transition-state theory on r2SCAN+rVV10 gives the reaction [C4H9S]* + MoO2Cl2 → Cl* + [C4H9S]MoO2Cl* at a full inhibitor layer of butanethiol (bound by BuSH + OH* → C4H9S* + H2O; 3.8 per nm²), less one molecule per cell, on surface-hydroxylated (-111)-oriented monoclinic HfO2 carrying 2.3 terminally bound and 2.3 bridged OH per nm² (1.31 nm² cell, gas at 10 Pa) (remark: not checked against measurements; from a constrained structure, not a true saddle; in the adsorbed product the ligand only bridges to the surface; with estimated vibrations) a lg(k_rev/s⁻¹), T = 400 °C of 7.6.